Calculated properties

## Si(100)-(2×1):H with one H per dimer atom, Mo(C6H6)2 adsorbed, 1.18 nm² cell
transition-state theory on rev-vdW-DF2//r²SCAN+rVV10 results
remark: not checked against measurements; a structure isn't fully relaxed
Arrhenius activation energy of molecular desorption at 250 °C: 0.46 eV
lg(k_des/s⁻¹), molecular desorption, T = 150 °C: 10.8
lg(k_des/s⁻¹), molecular desorption, T = 250 °C: 11.9
lg(k_des/s⁻¹), molecular desorption, T = 350 °C: 12.6
lg(k_des/s⁻¹), molecular desorption, T = 450 °C: 13.1

## OH-terminated amorphous SiO2 (4.1 OH nm⁻²), HfCl4 adsorbed on a full inhibitor layer of tris(dimethylamino)(methyl)silane (bound by SiMe(NMe2)3 + H* → SiC5H15N2* + C2H7N; 1.4 per nm²), 1.45 nm² cell
transition-state theory on ωB97M-V//r²SCAN+rVV10 results
remark: not checked against measurements; one patch of a glass that a learned potential made; the slab has a lower form; with estimated vibrations
Arrhenius activation energy of molecular desorption at 250 °C: 0.90 eV
lg(k_des/s⁻¹), molecular desorption, T = 150 °C: 6.5
lg(k_des/s⁻¹), molecular desorption, T = 250 °C: 8.5
lg(k_des/s⁻¹), molecular desorption, T = 350 °C: 9.9

## OH-terminated amorphous HfO2 (6.7 OH nm⁻²), (cyclopentadienyl)tris(dimethylamido)hafnium adsorbed on a full inhibitor layer of methanethiol (bound by MeSH + OH* → CH3S* + H2O; 3.3 per nm²), 1.19 nm² cell
transition-state theory on rev-vdW-DF2//r²SCAN+rVV10 results
remark: not checked against measurements; one patch of a glass that a learned potential made; with estimated vibrations
Arrhenius activation energy of molecular desorption at 250 °C: 0.77 eV
lg(k_des/s⁻¹), molecular desorption, T = 150 °C: 9.9
lg(k_des/s⁻¹), molecular desorption, T = 250 °C: 11.7
lg(k_des/s⁻¹), molecular desorption, T = 350 °C: 12.9

## amorphous Si3N4 with 4.3 NH2 and 4.3 NH per nm², MoCl5 adsorbed on a full inhibitor layer of pivalic acid (bound by tBuCOOH + NH2* → C5H9O2* + NH3; 3.4 per nm²), less one molecule per cell,, 1.16 nm² cell
transition-state theory on rev-vdW-DF2//r²SCAN+rVV10 results
remark: not checked against measurements; one patch of a glass that a learned potential made; the slab has a lower form; with estimated vibrations
Arrhenius activation energy of molecular desorption at 400 °C: 0.92 eV
lg(k_des/s⁻¹), molecular desorption, T = 250 °C: 10.2
lg(k_des/s⁻¹), molecular desorption, T = 400 °C: 12.2

## OH-terminated amorphous Al2O3 (7.2 OH nm⁻²), (tert-butyl)(dimethylamino)dimethylsilane adsorbed, 1.11 nm² cell
transition-state theory on ωB97M-V//r²SCAN+rVV10 results
remark: not checked against measurements; one patch of a glass that a learned potential made; the slab has a lower form
Arrhenius activation energy of molecular desorption at 250 °C: 1.00 eV
lg(k_des/s⁻¹), molecular desorption, T = 150 °C: 7.2
lg(k_des/s⁻¹), molecular desorption, T = 250 °C: 9.5
lg(k_des/s⁻¹), molecular desorption, T = 350 °C: 11.0
lg(k_des/s⁻¹), molecular desorption, T = 450 °C: 12.1

## bare Mo(110), HfCl4 adsorbed on a full inhibitor layer of acetic acid (bound by AcOH → C2H3O* + O* + ½ H2; 3.9 per nm²), less one molecule per cell,, 1.54 nm² cell
transition-state theory on r²SCAN+rVV10 results
remark: not checked against measurements; with estimated vibrations
Arrhenius activation energy of molecular desorption at 250 °C: 2.52 eV
log10 of the prefactor of molecular desorption in s⁻¹ at 250 °C: 17.1
lg(k_des/s⁻¹), molecular desorption, T = 150 °C: -13.0
lg(k_des/s⁻¹), molecular desorption, T = 250 °C: -7.2
lg(k_des/s⁻¹), molecular desorption, T = 350 °C: -3.3

## bare W(110), tetraisopropoxohafnium adsorbed on a full inhibitor layer of (dimethylamino)trimethylsilane (bound by SiMe3(NMe2) → SiC5H14N* + ½ H2; 2.0 per nm²), 1.48 nm² cell
transition-state theory on optB88-vdW//r²SCAN+rVV10 results
remark: not checked against measurements; with estimated vibrations
Arrhenius activation energy of molecular desorption at 250 °C: 0.98 eV
lg(k_des/s⁻¹), molecular desorption, T = 150 °C: 8.2
lg(k_des/s⁻¹), molecular desorption, T = 250 °C: 10.5
lg(k_des/s⁻¹), molecular desorption, T = 350 °C: 11.9

## bare Cu(111), tetrakis(ethylmethylamido)hafnium adsorbed, 1.48 nm² cell
transition-state theory on rev-vdW-DF2//r²SCAN+rVV10 results
remark: this method missed its lab check on desorption
Arrhenius activation energy of molecular desorption at 250 °C: 1.24 eV
lg(k_des/s⁻¹), molecular desorption, T = 150 °C: 6.9
lg(k_des/s⁻¹), molecular desorption, T = 250 °C: 9.7
lg(k_des/s⁻¹), molecular desorption, T = 350 °C: 11.6
lg(k_des/s⁻¹), molecular desorption, T = 450 °C: 13.0